formula	method	remark	result
SiHN(CH₃)₂(ads) → SiN(CH₃)₂(ads) + H(ads) on HfSi(210) (Si termination, b < c < a setting)	harmonic transition-state theory on r²SCAN+rVV10//rev-vdW-DF2	the same calculation in rev-vdW-DF2 missed its lab check on barriers	decadic logarithm of the forward rate coefficient in s⁻¹ at 200 °C 6.6; decadic logarithm of the forward rate coefficient in s⁻¹ at 300 °C 7.8; decadic logarithm of the forward rate coefficient in s⁻¹ at 400 °C 8.6; lg(k_rev/s⁻¹) at 300 °C, site-normalised, unit coverages 10.2
reaction AlH(MeCp)* → Al(MeCp)* + H* on Al/Sc-terminated Al3Sc(111)	RPBE//rev-vdW-DF2	-	activation barrier relative to the adsorbed reactant 0.23 eV